ωB97M-V//ωB97X-D3(BJ) run on gas-phase reaction NH3 + SiCl(OSiH3)3 → HCl + Si(NH2)(OSiH3)3, second reactant: a molecular model of a chloride; surface modeled: silica (remark: not checked against measurements) finished: Gibbs free energy of reaction at 100 °C and 1 bar = 28.7 kJ/mol, Gibbs free energy of reaction at 200 °C and 1 bar = 27.9 kJ/mol, Gibbs free energy of reaction at 300 °C and 1 bar = 26.9 kJ/mol, Gibbs free energy of reaction at 400 °C and 1 bar = 25.6 kJ/mol